Simulation summary

Ti4In2CN (P-3m1), spin-orbit: if heavy
functional: r²SCAN
r2SCAN resistivity of a square wire of width 8 nm at room temperature, including any spin-orbit correction: 34.8 micro-ohm cm

K7Mg6CdH8F13 (P-4m2)
functional: r²SCAN
average volume per atom: 12.9 Å³/atom

DyTa₄Hg₅ (Cmmm, #65)
functional: r²SCAN
theoretical density: 15.27 g/cm3
decomposition energy (negative if stable): 281 meV/atom
density of states at the Fermi level: 0.69 per eV per atom

PbHfS₃ (Cmcm, #63)
functional: HSE06, on the structure from r²SCAN+rVV10
optical dielectric constant ε_∞ calculated with HSE06: 8.82

Ac₂O₃(021) surface (Cmcm, #63)
functional: r²SCAN
VBM depth below vacuum: 4.47 eV

LiMg₆B₂ (P6̄m2, #187)
functional: PBEsol
average volume per atom: 17.5 Å³/atom

ScTeCl (Pmmn)
functional: optB86b-vdW
average volume per atom: 28.4 Å³/atom

CoRhSi₄ (I4₁/amd, #141)
functional: r²SCAN
electrical resistivity due to phonon scattering at room temperature in the direction of highest conductivity, calculated with r²SCAN: 19.64 micro-ohm cm
resistivity anisotropy ρ_max/ρ_min (r2SCAN): 1.33
phonon contribution to the resistivity at 77 K (Ziman formula, r2SCAN meta-GGA): 3.31 micro-ohm cm
temperature coefficient of the phonon-limited resistivity at room temperature in r2SCAN: 0.384 % per K
Drude relaxation time at room temperature (r2SCAN): 7.9 fs
plasma energy ħω_p (r2SCAN): 5.12 eV

Rb2Te2 (P63/mmc)
functional: r²SCAN+rVV10 with independent particles and HSE06's gap, where absorption reaches 1 per μm
threshold energy hν for an absorption coefficient of 1 per micron: 1.62 eV

rutile SnO₂ (P4₂/mnm, #136), temperature: 300
functional: Boltzmann equation in the hybrid HSE06
direction-averaged lattice thermal conductivity κ_lat at room temperature from the HSE06 phonon BTE: 46.83 W m⁻¹ K⁻¹
LTC in the most thermally resistive direction at room temperature from the phonon Boltzmann equation at the HSE06 level: 39.68 W m⁻¹ K⁻¹
max/min LTC anisotropy at room temperature (DFT-HSE06 + BTE): 1.54
average fractional linewidth Γ/ω at room temperature from the HSE06 phonon BTE: 0.69 %
off-diagonal share of the lattice thermal conductivity at room temperature in an HSE06 BTE calculation: 0.36 %
measured: thermal conductivity 0.302 W/(cm K) (ceramic, 310.5 K, 98 wt% SnO2, bulk density 6.56 g/cm3)

LiSc2O3 (Immm)
functional: r²SCAN
shear modulus G: 111 GPa
elastic modulus (E): 270 GPa

W₂PN(202̄1) surface (P6̄m2, #187)
functional: r²SCAN
specific surface energy: 1.77 J/m2